| crystal | space group | system | theory | remark | formation energy E_f [eV] |
|---|---|---|---|---|---|
| CsAgSe4 | P212121 | neutral Se vacancy (next to 2 Ag and 1 Se), 24-atom cell, from the pure elements | DFT-PBEsol | - | 0.66 |
| NiV | P4/nmm | point defect Vac_Ni (q = 0), nickel-rich, 32 atoms/cell | DFT-HSE06 | doubtful: it includes the strain energy of another functional's geometry | 1.93 |
| Zr4InN2 | Cmcm | neutral Zr vacancy (3-fold site), 28-atom cell, from the pure elements | DFT-PBEsol | doubtful: it relaxed to a cell whose proportions differ from the given one's by over 8% | 2.45 |
| Ga6NP5 | P3m1 | neutral P vacancy (site 5 of 5), 48-atom cell, from the pure elements | PBEsol+D3(BJ) | doubtful: it includes the strain energy of another functional's geometry | 3.09 |
| BiGaSb2Te6 | P1 | point defect V_Te (q = 0) (next to 2 Ga), 30-atom supercell, referenced to the pure elements | HSE06+D3(BJ) | doubtful: it includes the strain energy of another functional's geometry | 1.41 |
| S7SeSn3Ti | R3m | point defect V_S (q = 0) (site 3 of 3), 24-atom supercell, referenced to the pure elements | SCAN+rVV10 | doubtful: it includes the strain energy of another functional's geometry | 1.51 |
| Rb5AgSb2 | R-3m | neutral Rb-on-Ag antisite, 32-atom cell, from the pure elements | vdW-DF-cx | doubtful: it includes the strain energy of another functional's geometry | 0.78 |
| Ga6InSb7 | Cm | point defect In_Ga (q = 0) (site 5 of 6), 42-atom supercell, referenced to the pure elements | MACE-MPA-0+D3(BJ) (machine-learned potential) | - | 0.17 |
| Ge4IrRh3 | Pm | point defect C_i (q = 0), 32-atom supercell, referenced to the pure elements | vdW-DF-cx | doubtful: it includes the strain energy of another functional's geometry | 2.04 |
| Ag2KSbSe4 | I-42m | point defect V_K (q = 0), 32-atom supercell, referenced to the pure elements | DFT-HSE06 | doubtful: it includes the strain energy of another functional's geometry | 3.55 |
| NiPt4Si3Sr2 | P-4m2 | point defect Pt_Si (q = 0) (4-fold site), 30-atom supercell, referenced to the pure elements | DFT-r2SCAN | - | 0.48 |
| Cu4Ga6La | P-6m2 | point defect V_Cu (q = 0) (9-fold site), 33-atom supercell, referenced to the pure elements | BEEF-vdW | doubtful: it includes the strain energy of another functional's geometry | 0.05 |
| Al6AsSb5 | Cm | point defect V_Sb (q = 0) (site 3 of 5), 48-atom supercell, referenced to the pure elements | DFT-HSE06 | doubtful: it includes the strain energy of another functional's geometry | 4.09 |
| C3NbTa2 | P-3m1 | point defect V_C (q = 0) (site 3 of 3), 48-atom supercell, referenced to the pure elements | SG4 | doubtful: it includes the strain energy of another functional's geometry | 0.57 |
| Mo3S6Se2V | Pm | point defect Se_S (q = 0) (site 2 of 6), 24-atom supercell, referenced to the pure elements | OFR2 | doubtful: it includes the strain energy of another functional's geometry | 0.46 |
| Co8Nb2TaTi | P-4m2 | point defect Ta_Nb (q = 0), 24-atom supercell, referenced to the pure elements | r2SCAN+rVV10 | doubtful: it includes the strain energy of another functional's geometry | -0.12 |